Computed values

## Si(111), with one F on each top Si atom, etch step (*Si)3Si• + BCl3(g) → (*Si)3SiCl + BCl2(g) (the dangling bond taking Cl from BCl3), 1.15 nm² cell
HSE06-D3(BJ)//r²SCAN+rVV10 results
remark: not checked against measurements
binding energy of the reactant on the surface before reaction (negative if bound): -0.35 eV
ΔE (separated reactants → separated products): 0.93 eV
reaction energy from the separated reactants to the adsorbed products, before desorption: 0.69 eV
desorption energy (E_des) of the gas-phase product: 0.23 eV

## α-cristobalite SiO2(101) surface with a single-silanol density of 4.9 nm⁻², reaction O-H* + SiH(NMe2)3 → O-Si(NMe2)3* + H2 (first ligand exchange), 1.63 nm² cell
ωB97M-V//r²SCAN+rVV10 with a CCSD(T) cluster correction results
remark: not checked against measurements
pre-reaction adsorption energy, negative when bound: -0.99 eV
energy of the separated products relative to the separated reactants: -1.91 eV
reaction energy from separated reactants to adsorbed products, before desorption: -1.97 eV
E_des of the gaseous product: 0.06 eV